Q: What does DFT-r2SCAN give for a (130) slab of orthorhombic SrPt₃O₆ in Immm, orthorhombic (remark: perhaps lowered by a distortion)?
A: The surface formation energy is 1.0 J/m2.

Task: estimate the DFT-r2SCAN result for the (310) surface of Mg5Mo6O15 in I-4m2.
Answer: surface formation energy 1.3 J/m2